First-principles data

post-perovskite CaPtO$_3$ by a calculation of effective masses (r²SCAN on HSE06's structure, without spin-orbit coupling) → hole mass in the lightest direction 1.02 mₑ, hole mass in the heaviest direction 23.88 mₑ, holes' distance to the next band at their edge 0.30 eV, electrons' least distance to the next band, among the states near their edge 0.00 eV, holes' least distance to the next band, among the states near their edge 0.15 eV, mean mass of the heavier carrier in r2SCAN 2.48 mₑ
LiZnBO3 [C2/c] by a calculation of effective masses (r²SCAN on HSE06's structure, without spin-orbit coupling) → hole mass in the lightest direction 1.99 mₑ, hole mass in the heaviest direction 26.28 mₑ, holes' distance to the next band at their edge 0.21 eV, electrons' least distance to the next band, among the states near their edge 1.17 eV, holes' least distance to the next band, among the states near their edge 0.00 eV, distance from the electrons' edge to the other spin's 0.00 eV
CaCdS2 [R-3m] by a calculation of effective masses (r²SCAN on HSE06's structure, without spin-orbit coupling) → hole mass in the lightest direction 0.54 mₑ, hole mass in the heaviest direction 1.39 mₑ, holes' distance to the next band at their edge 0.00 eV, least vertical distance from the electrons' band to the next, near its edge, in r2SCAN 1.60 eV, holes' least distance to the next band, among the states near their edge 0.00 eV
rhombohedral Ag$_2$ZrBr$_6$ [No. 148] by r²SCAN+D4 → hole mass in the lightest direction 2.22 mₑ, hole mass in the heaviest direction 9.88 mₑ, holes' distance to the next band at their edge 0.24 eV, mean hole mass within the layers 2.22 mₑ
delafossite AuAlO$_2$ [No. 166] by r2SCAN → hole mass in the lightest direction 0.41 mₑ, hole mass in the heaviest direction 1.57 mₑ, holes' distance to the next band at their edge 1.51 eV, electrons' least distance to the next band, among the states near their edge 4.21 eV, least vertical distance from the holes' band to the next, near its edge, in r2SCAN 1.42 eV
hexagonal NaNbO$_2$ [No. 194] by a calculation of effective masses (r²SCAN on HSE06's structure, without spin-orbit coupling) → hole mass in the lightest direction 0.58 mₑ, hole mass in the heaviest direction 1.34 mₑ, density-of-states mass of the holes 0.74 mₑ, holes' distance to the next band at their edge 0.50 eV, holes' least distance to the next band, among the states near their edge 0.26 eV
hexagonal NaTaTe$_2$ [No. 194] by a calculation of effective masses (r²SCAN on HSE06+D3's structure, without spin-orbit coupling) → hole mass in the lightest direction 0.34 mₑ, hole mass in the heaviest direction 7.78 mₑ, holes' distance to the next band at their edge 0.00 eV, electrons' least distance to the next band, among the states near their edge 0.60 eV, holes' least distance to the next band, among the states near their edge 0.00 eV, mean mass of the heavier carrier in r2SCAN 0.50 mₑ
NaSrInO3 [C2/m] by a calculation of effective masses (r²SCAN on HSE06's structure, without spin-orbit coupling) → hole mass in the lightest direction 0.94 mₑ, hole mass in the heaviest direction 15.95 mₑ, holes' distance to the next band at their edge 0.11 eV, electrons' least distance to the next band, among the states near their edge 3.64 eV, holes' least distance to the next band, among the states near their edge 0.00 eV
rhombohedral LiScS$_2$ [No. 166] by a calculation of effective masses (r²SCAN on HSE06's structure, without spin-orbit coupling) → hole mass in the lightest direction 0.63 mₑ, hole mass in the heaviest direction 1.38 mₑ, holes' distance to the next band at their edge 0.00 eV, least vertical distance from the electrons' band to the next, near its edge, in r2SCAN 1.91 eV, holes' least distance to the next band, among the states near their edge 0.00 eV
trigonal Zn$_2$P$_2$Se$_6$ [No. 163] by a calculation of effective masses (r²SCAN on HSE06+D3's structure, without spin-orbit coupling) → hole mass in the lightest direction 0.47 mₑ, hole mass in the heaviest direction 43.04 mₑ, holes' distance to the next band at their edge 0.00 eV, electrons' least distance to the next band, among the states near their edge 0.36 eV, holes' least distance to the next band, among the states near their edge 0.00 eV, distance from the electrons' edge to the other spin's 0.00 eV
MgGeAs2 [I-42d] by a calculation of effective masses (r²SCAN on HSE06's structure, without spin-orbit coupling) → hole mass in the lightest direction 0.24 mₑ, hole mass in the heaviest direction 0.52 mₑ, holes' distance to the next band at their edge 0.21 eV, electrons' least distance to the next band, among the states near their edge 0.37 eV, holes' least distance to the next band, among the states near their edge 0.13 eV, mean mass of the heavier carrier in r2SCAN 0.38 mₑ
YAgO2 [P63/mmc] by a calculation of effective masses (r²SCAN on HSE06's structure, without spin-orbit coupling) → hole mass in the lightest direction 1.23 mₑ, hole mass in the heaviest direction 2.02 mₑ, holes' distance to the next band at their edge 0.49 eV, electrons' least distance to the next band, among the states near their edge 1.38 eV, holes' least distance to the next band, among the states near their edge 0.19 eV, distance from the electrons' edge to the other spin's 0.00 eV
orthorhombic Th$_2$PON [No. 38] by a calculation of effective masses (r²SCAN on HSE06's structure, without spin-orbit coupling) → hole mass in the lightest direction 0.23 mₑ, hole mass in the heaviest direction 2.68 mₑ, holes' distance to the next band at their edge 0.26 eV, electrons' least distance to the next band, among the states near their edge 0.60 eV, holes' least distance to the next band, among the states near their edge 0.17 eV
tetragonal SnWO$_4$ [No. 88] by a calculation of effective masses (r²SCAN on HSE06's structure, without spin-orbit coupling) → hole mass in the lightest direction 0.99 mₑ, hole mass in the heaviest direction 2.76 mₑ, holes' distance to the next band at their edge 0.73 eV, electrons' least distance to the next band, among the states near their edge 0.38 eV, holes' least distance to the next band, among the states near their edge 0.29 eV
LaSnSbO6 [R3] by a calculation of effective masses (r²SCAN on HSE06's structure, without spin-orbit coupling) → hole mass in the lightest direction 2.03 mₑ, hole mass in the heaviest direction 2.52 mₑ, holes' distance to the next band at their edge 0.65 eV, electrons' least distance to the next band, among the states near their edge 2.82 eV, holes' least distance to the next band, among the states near their edge 0.25 eV
Ba2CdWO6 [I4/m] by a calculation of effective masses (r²SCAN on HSE06's structure, without spin-orbit coupling) → hole mass in the lightest direction 0.99 mₑ, hole mass in the heaviest direction 1.03 mₑ, holes' distance to the next band at their edge 0.34 eV, electrons' least distance to the next band, among the states near their edge 0.42 eV, holes' least distance to the next band, among the states near their edge 0.00 eV